With DFT (PBEsol), we obtain for Hf$_4$V$_2$CN (P$\bar{3}$m1, No. 164) a N(E) within ~0.2 eV of E$_F$ of 1.066 states/eV per atom, a spin polarization near the Fermi level of 19.76 % and a maximum site-projected spin moment of 0.819 Bohr magnetons.

Calculations on WPt$_2$Ni (I$\bar{4}$m2, No. 119) (keeping the TaPt$_2$Ni lattice) with r2SCAN meta-GGA yield a N(E) within ~0.2 eV of E$_F$ of 0.644 states/eV per atom, a Fermi velocity averaged over the Fermi surface of 4.011 10⁵ m/s, a maximum site-projected spin moment of 0.000 Bohr magnetons, a ħω_p (directional average) of 4.701 eV, a basal-plane Drude plasma energy ħω_p of 5.333 eV and a Drude plasma energy ħω_p along the c axis of 3.068 eV.

Calculations on ZrHfAg (P4/nmm, No. 129) with HISS+SOC yield a N(E) within ~0.2 eV of E$_F$ of 0.832 states/eV per atom.

With r2SCAN meta-GGA, we obtain for ZrNiP (P$\bar{6}$m2, No. 187) a N(E) within ~0.2 eV of E$_F$ of 0.566 states/eV per atom, a Fermi velocity averaged over the Fermi surface of 4.033 10⁵ m/s, a ħω_p (directional average) of 4.414 eV, a basal-plane Drude plasma energy ħω_p of 4.392 eV, a Drude plasma energy ħω_p along the c axis of 4.457 eV and a product of resistivity and electron mean free path, averaged over directions of 11.46 10⁻¹⁶ Ω m².

Calculations on V$_2$W$_3$C$_2$N$_3$ (P$\bar{6}$m2, No. 187) with r2SCAN meta-GGA yield a N(E) within ~0.2 eV of E$_F$ of 0.239 states/eV per atom.

With MS0, we obtain for CdZnPb$_2$Sb$_4$ (I$\bar{4}$, No. 82) a N(E) within ~0.2 eV of E$_F$ of 0.127 states/eV per atom.

Calculations on HfSeTe (P3m1, No. 156) (at 3 GPa) with DFT-LDA yield a N(E) within ~0.2 eV of E$_F$ of 0.238 states/eV per atom and a Fermi velocity averaged over the Fermi surface of 4.025 10⁵ m/s.

With rVV10, we obtain for NiTe (R-3m) (-2% uniaxial strain along [1-100]) a N(E) within ~0.2 eV of E$_F$ of 0.739 states/eV per atom, a Fermi velocity averaged over the Fermi surface of 4.638 10⁵ m/s, a strain energy per atom of 1.932 meV per atom and a uniaxial tensile stress (negative in compression) of -1.381 GPa.

Calculations on TaPtSi (P6$_3$mc, No. 186) with SCAN+rVV10 yield a N(E) within ~0.2 eV of E$_F$ of 0.583 states/eV per atom.

With DFT (PBEsol), we obtain for V$_3$Mo$_2$ (R$\bar{3}$m, No. 166) (-2.25% strain along [0001], no Poisson relaxation) a N(E) within ~0.2 eV of E$_F$ of 0.880 states/eV per atom, a strain energy per atom of 6.410 meV per atom and a uniaxial tensile stress (negative in compression) of -6.584 GPa.

Calculations on L21 TiCu$_2$Al (-1.5% axial strain in the [110] direction) with HISS yield a N(E) within ~0.2 eV of E$_F$ of 0.315 states/eV per atom, a Fermi velocity averaged over the Fermi surface of 6.818 10⁵ m/s, a strain energy per atom of 1.706 meV per atom and a uniaxial tensile stress (negative in compression) of -2.529 GPa.

Calculations on Sr$_4$Zn (Pm$\bar{3}$m, No. 221) (keeping the Sr$_4$Ag lattice) with HSE06 hybrid DFT (remark: doubtful) yield a N(E) within ~0.2 eV of E$_F$ of 1.400 states/eV per atom.

Calculations on CoPdGe$_4$ (R$\bar{3}$m, No. 166) (-3% equibiaxial strain in (0001)) with vdW-DF-cx yield a N(E) within ~0.2 eV of E$_F$ of 0.353 states/eV per atom.

With HSE03, we obtain for PtRh$_2$Cd (Cmmm, No. 65) a N(E) within ~0.2 eV of E$_F$ of 0.690 states/eV per atom and a Fermi velocity averaged over the Fermi surface of 5.402 10⁵ m/s.

With r2SCAN+D3(BJ), we obtain for SnGe$_3$C$_2$ (P3m1, No. 156) (+1.6% equibiaxial strain in (0001)) a N(E) within ~0.2 eV of E$_F$ of 0.108 states/eV per atom.

Calculations on In$_3$AlAsSb$_3$ (P3m1, No. 156) (keeping the Ga$_3$AlAsSb$_3$ lattice) with mBEEF yield a N(E) within ~0.2 eV of E$_F$ of 0.018 states/eV per atom.

With MS-PBEl, we obtain for MnCuGa (P6$_3$/mmc, No. 194) a N(E) within ~0.2 eV of E$_F$ of 0.516 states/eV per atom, a spin polarization near the Fermi level of -38.73 % and a maximum site-projected spin moment of 3.339 Bohr magnetons.

Calculations on ZrWCoSi$_2$ (I$\bar{4}$m2, No. 119) (-3% equibiaxial strain in (110)) with DFT (PBEsol) yield a N(E) within ~0.2 eV of E$_F$ of 0.843 states/eV per atom, a spin polarization near the Fermi level of -25.23 %, a maximum site-projected spin moment of 0.635 Bohr magnetons, a strain energy per atom of 28.83 meV per atom and an average in-plane stress (σ$_{xx}$ + σ$_{yy}$)/2 (tensile > 0) of -10.38 GPa.

With DFT-LDA, we obtain for CaZrP$_2$ (R$\bar{3}$m, No. 166) a N(E) within ~0.2 eV of E$_F$ of 0.162 states/eV per atom and a Fermi velocity averaged over the Fermi surface of 5.709 10⁵ m/s.

With MS1, we obtain for LaFe2C2 (I4/mmm) (+4.5% biaxial strain in the (001) plane) a N(E) within ~0.2 eV of E$_F$ of 0.453 states/eV per atom, a strain energy per atom of 35.99 meV per atom and an average in-plane stress (σ$_{xx}$ + σ$_{yy}$)/2 (tensile > 0) of 12.10 GPa.

Calculations on ZrInSeS (R3m, No. 160) with vdW-DF yield a N(E) within ~0.2 eV of E$_F$ of 0.503 states/eV per atom and a Fermi velocity averaged over the Fermi surface of 4.288 10⁵ m/s.

Calculations on LaPtGe$_3$ (I4mm, No. 107) (+3% strain along [001], no Poisson relaxation) with HSE12s yield a N(E) within ~0.2 eV of E$_F$ of 0.191 states/eV per atom, a strain energy per atom of 8.855 meV per atom and a uniaxial tensile stress (negative in compression) of 4.542 GPa.

With DFT (PBEsol), we obtain for ZrNbRe2 (P4/mmm) (+3.38% shear strain between [100] and [001]) a N(E) within ~0.2 eV of E$_F$ of 0.594 states/eV per atom, a Fermi velocity averaged over the Fermi surface of 5.410 10⁵ m/s, a strain energy per atom of 5.799 meV per atom and a shearing stress (τ) of 3.377 GPa.

Calculations on Cu$_3$AsS$_4$ (P$\bar{4}$3m, No. 215) (+0.8% equibiaxial strain in (001)) with DFT (PBEsol) yield a N(E) within ~0.2 eV of E$_F$ of 0.318 states/eV per atom, a strain energy per atom of 0.604 meV per atom and an average in-plane stress (σ$_{xx}$ + σ$_{yy}$)/2 (tensile > 0) of 0.678 GPa.

Calculations on L12 Ni3Fe (Pm-3m) (-3% uniaxial strain along [110], other dimensions held) with OFR2 yield a N(E) within ~0.2 eV of E$_F$ of 0.697 states/eV per atom, a Fermi velocity averaged over the Fermi surface of 3.213 10⁵ m/s, a spin polarization near the Fermi level of -57.80 % and a maximum site-projected spin moment of 2.912 Bohr magnetons. As measured, unstrained Ni3Fe (Cu3Au type, Pm-3m) has an ordered moment of 2.97 μB (for Fe, ordered, neutron diffraction).

Calculations on Ti$_3$Pb (Cmcm, No. 63) with r2SCAN meta-GGA yield a N(E) within ~0.2 eV of E$_F$ of 0.965 states/eV per atom.

With DFT (PBEsol), we obtain for PdCoO$_2$ delafossite a N(E) within ~0.2 eV of E$_F$ of 0.189 states/eV per atom and a Fermi velocity averaged over the Fermi surface of 4.493 10⁵ m/s.

Calculations on Au$_3$Ni$_2$In (P$\bar{6}$m2, No. 187) with r2SCAN meta-GGA yield a N(E) within ~0.2 eV of E$_F$ of 0.584 states/eV per atom.

Calculations on 2H-tantalum disulphide (+3% strain along [11$\bar{2}$0], no Poisson relaxation) with rVV10 yield a N(E) within ~0.2 eV of E$_F$ of 0.867 states/eV per atom, a strain energy per atom of 9.780 meV per atom and a uniaxial tensile stress (negative in compression) of 5.127 GPa.

Calculations on Co$_2$AgAl (P3m1, No. 156) with rMS-RPBEl yield a N(E) within ~0.2 eV of E$_F$ of 0.578 states/eV per atom, a Fermi velocity averaged over the Fermi surface of 3.464 10⁵ m/s, a spin polarization near the Fermi level of -41.92 % and a maximum site-projected spin moment of 1.937 Bohr magnetons.

With HSE06 hybrid DFT, we obtain for BaAuInGe$_2$ (I4mm, No. 107) (keeping the BaAuAlGe$_2$ lattice) a N(E) within ~0.2 eV of E$_F$ of 0.270 states/eV per atom.

With MN12-SX, we obtain for Ni3S (Cmcm) a N(E) within ~0.2 eV of E$_F$ of 0.287 states/eV per atom.